DFT results

Calculations on gaseous Nb(NtBu)F2 (name: (tert-butylimido)difluoroniobium) with ωB97M-V without VV10//ωB97X-D3(BJ) yield a permanent electric dipole moment of 1.53 D.
Calculations on an isolated pair of neutral O and Ge atoms (lowest electronic state found, positive if the Ge end is positive) with scalar-relativistic r²SCAN yield an electric dipole moment μ(r = 0.15 Å) of -4.58 D, an electric dipole moment μ(r = 0.2 Å) of -3.81 D, an electric dipole moment μ(r = 0.25 Å) of -2.94 D, an electric dipole moment μ(r = 0.3 Å) of -0.72 D, an electric dipole moment μ(r = 0.35 Å) of 2.32 D and an electric dipole moment μ(r = 0.4 Å) of 3.05 D.
With PBE0-D3(BJ), we obtain for gaseous [Be(NMe2)2]2 a permanent electric dipole moment of 0.01 D, a highest occupied molecular orbital (HOMO) energy of -5.61 eV, a calculated ε<sub>LUMO</sub> − ε<sub>HOMO</sub> of 5.30 eV, a zero-point vibrational energy (ZPVE) of 883.5 kJ mol⁻¹, a S°_298 of 570 J/(mol K) and a strongest IR band position (harmonic) of 2955 cm-1.
Calculations on gaseous Fe(dmamp)3 (dmamp: 1-dimethylamino-2-methyl-2-propoxo) with PBE0-D3(BJ) yield a permanent electric dipole moment of 0.33 D, a highest occupied molecular orbital (HOMO) energy of -5.92 eV, a calculated ε<sub>LUMO</sub> − ε<sub>HOMO</sub> of 4.69 eV, a zero-point vibrational energy (ZPVE) of 1577.6 kJ mol⁻¹, a S°_298 of 818 J/(mol K) and a strongest IR band position (harmonic) of 3006 cm-1.
Calculations on gaseous ZrCpMe2 (name: (cyclopentadienyl)dimethylzirconium) with ωB97M-V without VV10//ωB97X-D3(BJ) yield a permanent electric dipole moment of 1.38 D.
Calculations on the silicon–niobium neutral-atom pair in isolation (lowest-lying state found, taken as positive with the positive pole at Nb) with scalar-relativistic r²SCAN yield an electric dipole moment μ(r = 1.8 Å) of 1.59 D and an electric dipole moment μ(r = 2 Å) of 2.30 D.
With ωB97M-V without VV10//ωB97X-D3(BJ), we obtain for gaseous GeMe3(OSiMe3) (name: trimethyl(trimethylsiloxy)germane) a permanent electric dipole moment of 1.36 D.
With PBE0-D3(BJ), we obtain for gaseous Ta(NEtMe)5 a permanent electric dipole moment of 0.83 D, a highest occupied molecular orbital (HOMO) energy of -5.45 eV, a calculated ε<sub>LUMO</sub> − ε<sub>HOMO</sub> of 5.16 eV, a zero-point vibrational energy (ZPVE) of 1453.5 kJ mol⁻¹, a S°_298 of 787 J/(mol K) and a strongest IR band position (harmonic) of 1022 cm-1.